| compound | space group | method | result |
|---|---|---|---|
| orthorhombic FeO$_7$SbY$_2$ | Imma | r2SCAN+U | yttrium phonon band centre 167 cm-1; iron phonon band centre 246 cm-1; antimony phonon band centre 252 cm-1; oxygen phonon band centre 438 cm-1 |
| monoclinic CuLi$_2$O$_7$P$_2$ | C2/c | r²SCAN | lithium phonon band centre 424 cm-1; copper phonon band centre 210 cm-1; phosphorus phonon band centre 640 cm-1; oxygen phonon band centre 523 cm-1 |